Calculated properties

triclinic Zn₃V₂O₈ (trizinc divanadate) in P-1 | r2SCAN | a 5.247 angstrom | b-axis lattice constant 5.276 angstrom | c 6.722 angstrom | ρ 4.425 g/cc | mean nearest-neighbor separation 1.767 angstrom | shortest center-to-vertex distance in the V coordination polyhedron 1.665 angstrom [experiment: Zn3V2O8 (Cmce): density 5 g/cm³]